Simulation summary

[r2SCAN] rhombohedral Nb3Mo3Co7 (R3m), +2% uniaxial strain along [0001]: atomic volume = 13.0 Å³/atom
[PET-MAD-S 1.6+D3(BJ) (machine-learned potential)] rhombohedral Al3Ga3WO12 (R3): VRH shear modulus G = 103.7 GPa, polycrystalline Young's modulus (Hill) = 270.0 GPa, elastic modulus C11 = 365.4 GPa, elastic modulus C12 = 145.6 GPa, elastic modulus C13 = 173.5 GPa, elastic modulus C33 = 332.5 GPa